Simulation summary

| Formula | Case | Theory | Remark | Result |
|---|---|---|---|---|
| InGaZnO4 (amorphous, low density, 5.53 g/cm³) | O atom (bonded to 1 In and 2 Ga; 1.68 Å from the defect) at interstitial H (charge +1; as a hydroxyl; nearest metals Ga at 2.4 Å, Ga at 2.5 Å, In at 2.7 Å, Ga at 2.8 Å and In at 3.5 Å) | HSE06 on r2SCAN geometries | such values missed their lab check; a learned potential made the glass | quadrupole coupling C_Q of ¹⁷O -3.40 MHz |
| non-crystalline In–Ga–Zn oxide with [In]:[Ga]:[Zn] = 2:1:2 | O atom (of a hydroxyl; neighbours Zn at 1.96 Å (which has 4 O), Zn at 2.28 Å (5 O), In at 2.53 Å (6 O); H at 0.968 Å; 0.97 Å from the defect) at interstitial H (charge -1; as a hydroxyl; nearest metals Zn at 2.5 Å, In at 2.6 Å, Ga at 2.6 Å, Zn at 2.6 Å and Zn at 2.7 Å) | HSE06 on r2SCAN geometries | such values missed their lab check; a learned potential made the glass; it may ionize in a larger cell; metals trap two of the electrons, and in HSE06 such forms are almost never as stable as charge +1 | quadrupole coupling C_Q of ¹⁷O -6.66 MHz; field-gradient asymmetry η 0.71 |